DFT results

1. amorphous InGaZnO4, O atom (neighbours Ga at 1.93 Å (which has 4 O), Ga at 1.99 Å (5 O), Zn at 2.11 Å (5 O), In at 2.17 Å (3 O); 3.02 Å from the defect) at an O vacancy holding one H (charge 0; as H on metal; the missing O was bonded to 1 In and 3 Zn; nearest metals In at 1.6 Å, Zn at 2.2 Å, Zn at 2.3 Å, Zn at 3.0 Å and In at 3.2 Å): r²SCAN (remark: not checked against measurements; a learned potential made the glass; it may ionize in a larger cell; this form is never the stable one in HSE06) A_iso(¹⁷O) -44.0 MHz, ¹⁷O hyperfine coupling A_xx (smallest-magnitude principal value) -36.2 MHz, oxygen-17 principal hyperfine parameter A of intermediate magnitude -36.3 MHz, principal value of A(¹⁷O) with the largest magnitude -59.5 MHz
2. polar orthorhombic (Pca21) Hf0.5Zr0.5O2 with Cd on 3.12% of the cation sites and compensating vacancies on 1.56% of the O sites, stress-free, one quasi-random Zr16Hf15CdO63 cell, uniform polarization reversal with the polar and spacer layers swapping roles: PBEsol (remark: not checked against measurements) energy of the switched state relative to the initial state, with the dopant sites unchanged 15.2 meV per formula unit, c-axis spontaneous polarization, half the polarization change on switching 51.0 μC cm⁻²